Calculated properties

We ran PBEsol ΔSCF on r2SCAN geometries on an added O atom (bonded to 2 Hf at 1.93 to 1.97 Å with an angle of 111°; 4.1 Å into the monoclinic HfO2(010) from the electrode's outer plane) at interstitial O (4.1 Å into the monoclinic HfO2(010) from the electrode's outer plane) in a stack of TiN(001)/monoclinic HfO2(010)/TiN(001) capacitor (remark: atoms' shifts narrowly missed their lab check; one small model of the interface; the stack has a lower, rebuilt form; includes a wider rearrangement of the stack; atoms move off their sites; the shift's zero is unsure by a few tenths of an eV) and found that its BE(O 1s) − mean BE(O 1s in defect-free monoclinic HfO2(010), 3–5.5 Å from the metal) is -1.25 eV, its O 1s ΔBE, initial-state part (ref. mean line 3–5.5 Å from the metal in defect-free m-HfO2(010)) is -1.22 eV and its O 1s final-state shift relative to the mean line of defect-free monoclinic HfO2(010) between 3 and 5.5 Å from the metal is -0.03 eV.
We ran r2SCAN+rVV10 on rev-vdW-DF2 geometries on an ordered monolayer of the silanetriol C8H20O3Si (O-H* + R-Si(OH)3 → O-Si(OH)2R* + H2O, R = octyl) on α-quartz SiO2(10-10) with 7.6 vicinal silanols per nm² (3.82 molecules per nm², 1 per cell) (remark: this kind of calculation missed its lab check; such changes were mostly too negative; the silanes aren't cross-linked) and found that its WF shift vs. uncoated substrate (flat-band vacuum-level step) is -0.33 eV.
When an In atom (with a share of the trapped electrons; neighbours O at 2.16, 2.23, 2.25, 2.37 and 2.56 Å; nearest metal Zn at 2.91 Å; 3.02 Å from the defect) at interstitial H (charge -1; as a hydroxyl; nearest metals In at 2.4 Å, In at 2.5 Å, Zn at 2.6 Å, Zn at 2.8 Å and In at 3.0 Å) in amorphous indium-zinc oxide (1:3 In:Zn) is calculated with HSE06 on r2SCAN geometries (remark: such values missed their lab check, which had only other elements; a learned potential made the glass; it may ionize in a larger cell; metals trap two of the electrons, and in HSE06 such forms are almost never as stable as charge +1), the C_Q (e²qQ/h) of ¹¹⁵In is 133 MHz and the quadrupolar asymmetry parameter η_Q is 0.19.
We ran r²SCAN on a Zn atom (bonded to 5 O at 1.98 to 2.34 Å) in amorphous In-Ga-Zn-O (In:Ga:Zn = 1:1:4) (defect-free quenched configuration #5) (remark: such values missed their lab check; a learned potential made the glass) and found that its C_Q(⁶⁷Zn) is 28.9 MHz and its quadrupolar asymmetry parameter η_Q is 0.48.
We ran PBEsol ΔSCF on HSE06 geometries on a Ga atom (bonded to 3 N at 1.95 to 2.07 Å and 1 Si at 2.40 Å; 1.8 Å from the defect's centre; 0.6 Å into the Al0.25Ga0.75N from the interface at the metal face (0001) of Al0.25Ga0.75N) at an N vacancy (charge -1; 1.2 Å into the amorphous Si3N4 from the interface at the metal face (0001) of Al0.25Ga0.75N) in a stack of Si3N4/Al0.25Ga0.75N system (polar Al0.25Ga0.75N orientations) (remark: atoms' shifts narrowly missed their lab check; one small model of the interface) and found that its Ga 2p XPS peak shift towards higher binding energy from the mean peak position inside defect-free Al0.25Ga0.75N is -0.66 eV, its initial-state contribution to the Ga 2p core-level shift relative to the mean line position inside defect-free Al0.25Ga0.75N is -0.36 eV and its Ga 2p final-state shift vs. the average peak position in the interior of the pristine Al0.25Ga0.75N is -0.30 eV.
When an O atom (bonded to 1 In and 2 Ga at 1.86 to 2.11 Å) in amorphous indium-gallium oxide (1:5 In:Ga) (defect-free quenched configuration #6) is calculated with r²SCAN (remark: such values missed their lab check; a learned potential made the glass), the ¹⁷O quadrupolar coupling constant C_Q is 5.70 MHz and the quadrupolar asymmetry parameter η_Q is 0.52.
When a platinum substitutional on phosphorus in molybdenum phosphide [P-6m2] (rich limits from the elemental reference phases or the onset of spontaneous vacancy formation, neglecting secondary compound phases) is calculated with PBEsol on r2SCAN geometries (remark: not checked against measurements), the solution energy of Pt under Mo-rich conditions, relative to bulk Pt is 1.68 eV and the solution energy of Pt under P-rich conditions, relative to bulk Pt is 3.20 eV.
We ran a collision-limit estimate on ωB97M(2)//PBE0-D3(BJ) with Lindemann falloff on the gas-phase reaction CF2C(OH)CHC(CF3)OH → CF2C(O)CHC(CF3)OH + H (remark: not checked against measurements) and found that its log10 of the upper-bound first-order rate constant (s⁻¹) at 300 °C under 100 Pa of N2 is -10.7.
We ran RPBE on zinc at the coincidence-lattice interface between Cu(111) and the Al-terminated (0001) face of wurtzite-structure AlN (solute coverage 1 atom per 0.72 nm², 13:9 coincidence cell, 13.9° rotation, AlN strained -2.2% and -2.2%) (remark: the same calculation in r2SCAN missed its lab check; an idealized interface, with no sites tried inside the AlN; the conductor would break within itself first; includes a transfer of charge that parted faces wouldn't have) and found that its Rice-Wang embrittlement energy per solute atom, signed negative for embrittlers and positive for cohesion enhancers, solute ending up on the AlN fracture surface is -0.02 eV.
We ran RPBE on rescaled r2SCAN geometries on the oxygen interstitial in Ti2AlN [P63/mmc] (most stable position, O coordination: 3 Al + 2 Ti, O precursor: H2O, by-product: H2) (remark: not checked against measurements) and found that its dissolution energy neglecting zero-point vibrations is -0.66 eV and its ZPE-corrected solution energy (ZPE from r2SCAN) is -0.87 eV.
When one HF molecule in a-SiOₓ (x = 1.75, Si40O70 model) (energetically preferred site in one glass model, centered 2.53 Å from the nearest atom of the unperturbed network, closest approach H–O at 1.64 Å, guest at rest) is calculated with r2SCAN+rVV10 (remark: the glass is a bond-switching model), the net charge of the molecule from Bader analysis is -0.04 e, the bond length of the molecule is 0.956 Å, the maximum displacement d_max of any glass atom is 0.09 Å and the strain energy E_strain of the host glass is 0.07 eV.
We ran HSE06 ΔSCF on r2SCAN+rVV10 geometries on a surface Al atom (bonded to 5 O, and to Br of the adsorbate; 1.6 Å below the adsorbate-free surface's top heavy atom) beside reacted HBr (split into Br (on Al) and H (on O)) on hydroxyl-terminated alpha-Al2O3(1-102) with 4.1 terminal and 4.1 bridging OH groups per square nanometer (areal coverage of 0.82 per square nanometer) (remark: its lab check passed, but had no case like this; its calibration, in a metal, may not carry over; other products may be lower) and found that its Al 2p3/2 binding energy (referenced to the vacuum level of the adsorbate-free surface, calibrated to one measured line) is 79.27 eV.
When the gas-phase protolysis Cu(hfac)(vtms) + N2H4 → Cu(NH2NH)(vtms) + Hhfac (Hhfac: hexafluoroacetylacetone (enol), hfac: hexafluoroacetylacetonate, vtms: vinyltrimethylsilane, SiC5H12) is calculated with PW6B95-D3(BJ)//ωB97X-D3(BJ) (remark: the same calculation in ωB97M-V missed its lab check on transition metals' reaction enthalpies), the ΔH_rxn at 298 K is 160.0 kJ/mol.
When Ti on Si's site next to interstitial C in 4H-SiC [P63mc] (4H polytype, charge -1, Cs symmetry, local vibrational mode: the 3rd highest of 3, mostly of atoms other than the defect's C, in a phonon gap) is calculated with r²SCAN (remark: its lab check passed, but had no case like this), the harmonic vibrational wavenumber is 672 cm⁻¹ and the harmonic LVM frequency (defect carbon as ¹³C instead of ¹²C) is 671 cm⁻¹.
When a slab of hexagonal wurtzite AlN(0001) in contact on both sides with the (0001) surface of short-circuited ruthenium electrodes (8 cation planes thick, hcp Ru strained to fit the film, abrupt single-domain model, with 1/3 N added for each outermost cation at its top interface, polarized toward the top interface) is calculated with LDA on r2SCAN+rVV10 geometries (remark: not checked against measurements), the normal component of the electric field within the film (negative if directed against the polarisation) is -0.5 MV/cm.
We ran r2SCAN+rVV10 on an adsorbed F atom on free-standing monolayer 2H-WS2 under 2% biaxial compressive strain (remark: not checked against measurements) and found that its binding energy of the free neutral atom to the sheet (positive if bound) is 1.30 eV.
When a surface N atom (bonded to H and 2 Hf, and to Mo of the adsorbate; 0.1 Å above the adsorbate-free surface's top heavy atom) beside the adsorbed product of the step N-H* + MoO2Cl2 → N-MoO2Cl* + HCl on aminated monoclinic HfO2(001) (bridging NH2: 3.8 nm⁻², bridging OH: 3.8 nm⁻²) (areal coverage of 0.95 per square nanometer) is calculated with r2SCAN+rVV10 (remark: the surface is metastable, as it has a lower form; the product may have lower forms), the nitrogen–hydrogen bond length is 1.02 Å, the shortest N–Hf bond length is 2.29 Å, the longest N–Hf bond length is 2.34 Å and the substrate–adsorbate bond distance d(N–Mo) is 1.96 Å.
When HF attack on a Ga(OH)2(H2O)-AsH2 cluster representing GaAs with Ga–As bond rupture in aqueous medium (6 extra explicit H2O, [etchant] = 1 M, incoming ligand coordinates to the metal first) is calculated with ωB97M-V/SMD//B3LYP-D4 (remark: this method missed its lab check; includes the metal's uptake of water; the metal may hold too few waters), the electronic energy of the pre-reaction complex with respect to the separated reactants is -99.2 kJ/mol, the electronic energy of TS1 (Ga–F bond formation) relative to the isolated reactants is -73.2 kJ/mol, the electronic energy of INT1 (scissile bond intact, new group other than water bound to the metal) relative to the isolated reactants is -110.3 kJ/mol, the electronic energy of TS2 (2 H transfers) relative to the separated reactants is -23.6 kJ/mol, the electronic energy of the second intermediate (bond intact, new non-water ligand on the metal) relative to separated reactants is -76.3 kJ/mol and the electronic energy ΔE of the third TS (rupture of the Ga–As bond) measured from the isolated reactants is -76.4 kJ/mol.
We ran r2SCAN molecular dynamics on one impact of a neutral 25 eV Ar atom on bare (100) face of Al (0° off normal, aimed 0.1 Å from the uppermost Al, initial line of flight 0.10 Å from top Al and 1.90 Å from Al at depth 2.1 Å, T_sub = 0 K, depth w.r.t. the uppermost host atom (+ below, − above)) (remark: one trajectory, not a mean) and found that its rise in potential energy 63.2 fs into the simulation is 7.57 eV, its rise in potential energy 105.3 fs into the simulation is 13.05 eV, its rise in potential energy 147.7 fs into the simulation is 11.30 eV, its rise in potential energy 190.6 fs into the simulation is 8.06 eV, its rise in potential energy 245.1 fs into the simulation is 6.82 eV and its rise in potential energy 268.5 fs into the simulation is 5.65 eV.
We ran TASK on V_As near the Al2O3/InAs(001) interface (In-terminated InAs) (8.2 Å into the InAs from interface 2, the lower cation-terminated (001) face of InAs against Al2O3, at a site bonded to 4 In) (remark: one site in one model; one charge is only metastable; the same calculation in HSE06 missed its lab check) and found that its energy of the +3/+2 transition level relative to the valence-band edge of InAs is -0.04 eV, its energy of the +3/+1 transition level relative to the valence-band edge of InAs is -0.37 eV, its energy of the +2/+1 transition level relative to the valence-band edge of InAs is -0.70 eV and its energy of the +1/0 transition level relative to the valence-band edge of InAs is 0.59 eV.
We ran DD-r2SCAN on Re on C's site in C [Fd-3m] (net spin 2 μB at charge +1 and 1 μB at charge 0) (remark: such values missed their lab check) and found that its vertical photoluminescence energy for electron capture at charge +1 is 3.81 eV, its vertical optical transition energy for electron ionization at q = 0 is 3.88 eV, its E_em for hole capture at q = 0 (vertical, if radiative) is 1.70 eV and its vertical photoionization energy for hole emission from charge state +1 is 1.78 eV.
When a Ga atom (neighbours O at 1.84, 1.89, 1.92 and 2.01 Å; H at 1.71 Å; nearest metal Ga at 2.90 Å; 1.71 Å from the defect) at interstitial H (charge -1; as H on metal; nearest metals Ga at 1.7 Å, Ga at 2.0 Å, In at 3.1 Å, In at 3.1 Å and In at 3.3 Å) in amorphous indium-gallium oxide (1:1 In:Ga) is calculated with HSE06 on r2SCAN geometries (remark: such values missed their lab check; a learned potential made the glass; usually not the lowest form at this charge; the sign means little, as η is near 1), the ⁷¹Ga quadrupolar coupling constant C_Q is 9.9 MHz and the quadrupolar asymmetry parameter η_Q is 0.99.
When an O atom (bonded to 1 Ga and 2 Zn; 2.73 Å from the defect) at an O vacancy holding two H (charge +2; as one H on metal and a hydroxyl; the missing O was bonded to 2 In and 1 Ga; nearest metals Ga at 1.8 Å, In at 2.1 Å, In at 2.5 Å, Ga at 2.9 Å and Zn at 3.1 Å) in amorphous In-Ga-Zn-O (In:Ga:Zn = 2:3:1) is calculated with r²SCAN (remark: not checked against measurements; a learned potential made the glass; without the cell's charged background, about 0.2 eV higher per unit of positive charge; with the core hole its sign may differ), the initial-state O 1s binding energy relative to the average for oxygen in the defect-free film is 0.16 eV and the initial-state chemical shift of the O 1s XPS binding energy from the same atom's defect-free value is 0.23 eV.
We ran TASK on amorphous Ga-Sn-Zn-O (Ga:Sn:Zn = 1:2:4) (remark: a learned potential made the glass; not checked against measurements) and found that its ⟨m_e*⟩ is 0.303 m_0.
When a complex of a phosphorus vacancy and a silicon substitutional on gallium in gallium phosphide (charge +1, spin 1/2, about Cs symmetry, nucleus: P with 1 Si at 2.29 Å and 3 Ga at 2.39 Å, 2.29 Å from the atom with the most spin) is calculated with DD-PBE0 on HSE06 geometries (remark: this charge is never the stable one), the spin-up minus spin-down electron count in the atom's Voronoi cell is 0.040 electrons.
We ran HSE06 on Pt_i diffusion in anatase titanium dioxide (path: the lowest for long-range travel, charge +2) (remark: not checked against measurements) and found that its diffusion barrier is 1.77 eV, its activation volume for migration (positive when the barrier increases with pressure) is 4.0 Å³, its strain derivative of the migration barrier for biaxial strain in the (001) plane (tensile positive) is -4 meV/%, its lowest (signed) strain coefficient of the migration energy among orientations, under uniaxial tension along [100] is -77 meV/% and its largest (most positive) strain coefficient of the migration energy among orientations, under uniaxial tension along [100] is 74 meV/%.
When the etch step (*Ge)(*GeH)GeI2 + HI(g) → (*Ge)GeI3 + *GeH2 (HI breaking the Ge-Ge chain bond; once the site has reacted with 1 HI) on Ge(110), with one H on each top Ge atom (1.36 nm² cell) is calculated with HSE06-D3(BJ)//r2SCAN+rVV10 (remark: not checked against measurements), the adsorption energy E_ads before reaction (negative = exothermic) is -0.37 eV.
We ran G0W0@ωB97X-D3(BJ)//ωB97X-D3(BJ) on gaseous NH2Br (name: bromoamine) and found that its binding energy of occupied level 1, counted from the highest, with levels of like energy grouped is 10.0 eV, its binding energy of occupied level 2, counted from the highest, with levels of like energy grouped is 11.0 eV, its binding energy of occupied level 3, counted from the highest, with levels of like energy grouped is 12.8 eV, its binding energy of occupied level 4, counted from the highest, with levels of like energy grouped is 15.0 eV and its binding energy of occupied level 5, counted from the highest, with levels of like energy grouped is 17.6 eV.
We ran RPBE on r2SCAN geometries on Be migration by the vacancy mechanism in Ag [Fm-3m] (on Ag's site, paired with a vacancy of Ag) (remark: the same calculation in r2SCAN missed its lab check on differences between solutes) and found that its Q with thermal equilibrium vacancies is 0.87 eV and its activation energy of diffusion at a fixed vacancy concentration is 0.23 eV.
We ran PBE0-D3(BJ)/SMD//B3LYP-D4 on aqueous acid attack by H3O⁺ on cluster-modeled SiGe (Si(GeH3)3-GeH3) with hydrolytic Si-Ge bond rupture (direct mechanism with no adduct intermediate, 3 additional explicit waters, etchant concentration 1 mol/L) (remark: this method missed its lab check; probably too high, as the hydronium must stay beside the bond) and found that its ΔG_RC relative to isolated reactants (T = 25 °C) is 26.5 kJ/mol, its Gibbs free energy of the transition state (Si–O formation, Si–Ge cleavage, 2 H transfers) relative to the separated reactants at 25 °C is 193.8 kJ/mol and its product-complex free energy at 25 °C, referenced to the free reactants is 20.3 kJ/mol.
We ran HSE06 + one-dimensional multiphonon theory on Bi on Si's site next to Te on Si's site in diamond cubic Si [Fd-3m] (net spin 0 μB at charge +3 and 1 μB at charge +2) (remark: one charge is never the lowest (negative U); the pair isn't bound at some charges; such values missed their lab check badly, and real capture can be far faster) and found that its direct MPE hole capture cross section at 300 K (initial charge +2) is 6.8e-18 cm², its direct MPE hole capture cross section at 150 K (initial charge +2) is 1.4e-18 cm², its direct MPE hole capture cross section at 450 K (initial charge +2) is 1.3e-17 cm², its direct multiphonon rate coefficient for hole capture at T = 300 K into the defect with initial charge q = +2 is 1e-10 cm³/s and its local Arrhenius activation energy of the cross-section for capturing a hole at charge +2, near 300 K is 0.05 eV.
We ran HSE06 on r2SCAN geometries on a Zn atom (bonded to 4 O at 1.96 to 2.01 Å) in amorphous indium-zinc oxide (1:5 In:Zn) (defect-free quenched configuration #6) (remark: such values missed their lab check; a learned potential made the glass) and found that its C_Q(⁶⁷Zn) is 14.4 MHz.